DFT results

formula	system	theory	remark	result
amorphous HfO2 capacitor with TiN(001) electrodes	O atom (bonded to 3 Hf at 1.95 to 2.19 Å; 2.3 Å from the defect's centre; 3.9 Å into the amorphous HfO2 from the electrode's outer plane) at interstitial O (1.7 Å into the amorphous HfO2 from the electrode's outer plane) in a stack	PBEsol ΔSCF on r2SCAN geometries	atoms' shifts narrowly missed their lab check; one small model of the interface; the stack has a lower, rebuilt form; includes a wider rearrangement of the stack; atoms move off their sites; the oxide's binding energies are probably too high	core-level O 1s binding energy (from the Fermi level, calibrated to one measured line) 530.73 eV
gaseous nitric acid (HNO3)	O atom (bonded to H and N), isolated molecule	r2SCAN ΔSCF on r2SCAN+rVV10 geometries	-	core-level O 1s binding energy (from the vacuum level, calibrated to one measured line) 541.17 eV; core-level O 1s binding-energy shift (relative to O bonded to 2 H in gaseous H2O) 1.27 eV; initial-state part of the O 1s shift (relative to O bonded to 2 H in gaseous H2O) 2.67 eV; final-state (screening) part of the O 1s shift (relative to O bonded to 2 H in gaseous H2O) -1.40 eV
clean α-Al2O3(0001) slab	surface O atom (bonded to 5 Al; 2.2 Å below the adsorbate-free surface's top heavy atom; one of 2 alike) beside reacted InMe3 (split into CH3In (on O) and 2 × CH3 (on Al)), coverage 0.73 per nm²	HSE06 ΔSCF on r2SCAN+rVV10 geometries	its lab check passed, but had no case like this; other products may be lower	core-level O 1s binding energy (from the vacuum level of the adsorbate-free surface, calibrated to one measured line) 535.61 eV; core-level O 1s binding-energy shift (relative to the substrate's own line) 0.38 eV
α-quartz SiO2(0001) with 9.7 geminal silanols per nm²	surface O atom (bonded to H and Si, and to B of the adsorbate; donating an H bond to O; 0.1 Å below the adsorbate-free surface's top heavy atom) beside intact adsorbed BF3, coverage 0.70 per nm²	PBEsol ΔSCF on r2SCAN+rVV10 geometries	its lab check passed, but had no case like this	core-level O 1s binding energy (from the vacuum level of the adsorbate-free surface, calibrated to one measured line) 539.40 eV; core-level O 1s binding-energy shift (relative to the substrate's own line) 1.42 eV
hydroxylated (-111) surface of monoclinic HfO2 (2.3 terminal OH/nm², 2.3 bridging OH/nm², 2.3 H2O/nm²)	-	PBEsol ΔSCF on r2SCAN+rVV10 geometries	its lab check passed, but had no case like this	core-level O 1s binding energy (interior line, about 5 Å deep, from the vacuum level, calibrated to one measured line) 534.89 eV
a-La2O3/a-HfO2 stack	mean line of the regular O atoms inside the amorphous HfO2 in a stack	HSE06 ΔSCF	one small model of the interface; includes this model's interface dipole	core-level O 1s binding energy (from the valence band maximum of amorphous La2O3, calibrated to one measured line) 528.20 eV
CoSi2(111) without adsorbates, its outer trilayer consisting of one Co plane between two Si planes	O atom (in CHO; bonded to C, and to Si of the surface) of reacted HCOOH (split into OH (on Si) and CHO (on Co and Si)), coverage 0.91 per nm²	r2SCAN ΔSCF on r2SCAN+rVV10 geometries	its lab check passed, but had no case like this; other products may be lower	core-level O 1s binding energy (from the Fermi level, calibrated to one measured line) 531.72 eV
bare RuAl(110)	O atom (bonded to C, and to 2 Al and Ru of the surface) of intact adsorbed acetone, coverage 1.00 per nm²	RPBE ΔSCF on r2SCAN+rVV10 geometries	its lab check passed, but had no case like this	core-level O 1s binding energy (from the Fermi level, calibrated to one measured line) 531.75 eV
pristine AlN(10-10)	O atom (bonded to H and C; donating an H bond to N) of intact adsorbed acetic acid, coverage 1.08 per nm²	HSE06 ΔSCF on r2SCAN+rVV10 geometries	its lab check passed, but had no case like this; at best metastable, as a reacted form is lower	core-level O 1s binding energy (from the vacuum level of the adsorbate-free surface, calibrated to one measured line) 536.25 eV
gaseous tetrachlorooxomolybdenum (MoOCl4)	O atom (bonded to Mo), isolated molecule	PBEsol ΔSCF on r2SCAN+rVV10 geometries	its lab check passed, but lacked some of these elements	core-level O 1s binding energy (from the vacuum level, calibrated to one measured line) 539.12 eV; core-level O 1s binding-energy shift (relative to O bonded to 2 H in gaseous H2O) -0.79 eV
pristine TiN(100)	O atom (bonded to C; O-C 1.14 Å) of intact adsorbed W(CO)6, coverage 0.86 per nm²	r2SCAN ΔSCF on r2SCAN+rVV10 geometries	its lab check passed, but had no case like this; a charge-transfer final state, so the main line may lie higher	core-level O 1s binding energy (from the Fermi level, calibrated to one measured line) 533.58 eV
bare (111)-oriented rhodium surface	O atom (in C2CoNO3; bonded to C; one of 2 alike) of reacted Co(CO)3(NO) (split into C2CoNO3 (on Rh) and CO (on Rh)), coverage 1.01 per nm²	PBEsol ΔSCF on r2SCAN+rVV10 geometries	its lab check passed, but had no case like this; other products may be lower	core-level O 1s binding energy (from the Fermi level, calibrated to one measured line) 531.17 eV
gaseous triethoxyarsine (As(OEt)3)	O atom (bonded to C and As; one of 3 alike), isolated molecule	r2SCAN ΔSCF on r2SCAN+rVV10 geometries	its lab check passed, but lacked some of these elements	core-level O 1s binding energy (from the vacuum level, calibrated to one measured line) 537.34 eV; core-level O 1s binding-energy shift (relative to O bonded to 2 H in gaseous H2O) -2.56 eV; initial-state part of the O 1s shift (relative to O bonded to 2 H in gaseous H2O) -0.10 eV; final-state (screening) part of the O 1s shift (relative to O bonded to 2 H in gaseous H2O) -2.46 eV
a-InGaZnO4 functionalized with OH at 6.9 groups/nm²	surface O atom (bonded to Zn and Ga, and to Si of the adsorbate; 0.5 Å below the adsorbate-free surface's top heavy atom) beside reacted Si2Cl6 (split into Cl5Si2 (on O) and Cl (on Ga)), coverage 0.86 per nm²	PBEsol ΔSCF on r2SCAN+rVV10 geometries	its lab check passed, but had no case like this; one small patch, and a learned potential made the glass; the surface is metastable, as it has a lower form; other products may be lower	core-level O 1s binding energy (from the vacuum level of the adsorbate-free surface, calibrated to one measured line) 536.46 eV; core-level O 1s binding-energy shift (relative to the substrate's own line) 1.81 eV
Ir(111)-(2×2) with 0.25 ML of O in fcc sites	surface O atom (bonded to Ir, and to Si of the adsorbate; 0.8 Å above the adsorbate-free surface's top heavy atom) beside reacted SiH2 (split into SiH (on Ir and O) and H (on Ir)), coverage 0.98 per nm²	r2SCAN ΔSCF on r2SCAN+rVV10 geometries	its lab check passed, but had no case like this; other products may be lower	core-level O 1s binding energy (from the Fermi level, calibrated to one measured line) 528.99 eV
bare (0001) β-Si3N4	O atom (in O2; bonded to O, and to Si of the surface) of reacted O3 (split into O (on Si) and O2 (on N and Si)), coverage 0.67 per nm²	r2SCAN ΔSCF on r2SCAN+rVV10 geometries	its lab check passed, but had no case like this; the surface is metastable, as it has a lower form; other products may be lower; less sure, as electrons probably drifted into a level that the hole pulls down	core-level O 1s binding energy (from the vacuum level of the adsorbate-free surface, calibrated to one measured line) 536.37 eV